DFT results

Compound & System & Method & Remark & Result \\
\hline
Ga$_{2}$O$_{3}$ with an amorphous structure & Ga atom (bonded to 4 O at 1.81 to 1.87 Å), pristine, quenched model 7 & HSE06 on r2SCAN geometries & such values missed their lab check; a learned potential made the glass & C_Q (e²qQ/h) of ⁷¹Ga 9.9 MHz \\
gaseous Co(py) & name: (pyridine)cobalt & ωB97M-V//ωB97X-D3(BJ) & not checked against measurements; a ground state's spin is unsure; spin-contaminated & adiabatic electron affinity (AEA) 0.61 eV \\
F/NH-terminated a-Si$_{3}$N$_{4}$ (4.3 F/nm², 4.3 NH/nm²) & etch step (*N)2(*NH)SiF + HF(g) + HF(g) → (*N)2SiF2···*NH2 + HF(g) (HF adding across the Si-N back bond (to *NH), with a second HF as the proton's relay), the Si of the starting SiFN₃ unit, with bonds of 1.59 Å to F and 1.69, 1.80, 1.84 Å to N, 1.16 nm² cell & r2SCAN+rVV10 & its edge-sharing tetrahedra may be unusually reactive; one patch of a glass that a learned potential made; one site of one small amorphous model; other bonds change too; the surface is metastable, as it has a lower form & ZPE contribution to the overall reaction energy (reactants and products both separated) 0.15 eV \\
amorphous Ga-Zn-O with Ga:Zn = 1:5 & O atom (bonded to 1 Ga and 2 Zn; 3.37 Å from the defect) at an O vacancy (charge 0; the missing O was bonded to 1 Ga and 2 Zn; nearest metals Ga at 1.5 Å, Zn at 1.5 Å, Zn at 1.8 Å, Ga at 3.1 Å and Zn at 3.2 Å) & LAK on r2SCAN geometries & such values missed their lab check; a learned potential made the glass & ¹⁷O QCC (C_Q) 4.41 MHz \\